| compound | symmetry | system | theory | remark | result |
|---|---|---|---|---|---|
| rhombohedral Na2ZrSeO6 | R-3 | +2% biaxial (0001) strain at constant perpendicular cell length | hybrid DFT (HSE06) | - | theoretical E_g (direct) 3.503 eV; average in-plane stress (tensile positive) 7.013 GPa |
| monoclinic MgHgZn2TeSe3 | Cm | under biaxial strain of +1.5% in the (001) plane | DFT (r2SCAN) | - | average electron effective mass 0.12 m₀ |
| Fe4TiSi3 | P4/mmm | - | AM05 | doubtful: it includes the strain energy of another functional's geometry | formation energy -0.8 eV/atom |
| orthorhombic Ta2Mo5Co | Pmmm | - | EAM (force field) | without LO-TO splitting | highest-frequency Γ mode without LO–TO splitting 258 1/cm |
| trigonal Ti5Cu3Al2 | P3m1 | - | DFT (PBEsol) | - | near-Fermi-level density of states (DOS, window half-width ≈ 0.2 eV) 0.821 states/eV per atom |
| Mn4HgGaC2 | P-6m2 | spins ferromagnetic | DFT (PBEsol) | - | lattice parameter along the a axis 2.916 Å; lattice constant c 12.53 Å; D_calc 9.250 g/cm³; mean nearest-neighbor separation 2.145 Å |
| Mg5CuNi2O8 | P4/mmm | - | MACE-MPA-0 (machine-learned potential) | - | incompressibility 163 GPa |
| trigonal BaFeGeO6 | P312 | - | TASK | - | near-Fermi-level density of states (DOS, window half-width ≈ 0.2 eV) 0.536 states/eV per atom; spin polarization near the Fermi level 98.15 %; maximum local spin moment 2.763 Bohr magnetons |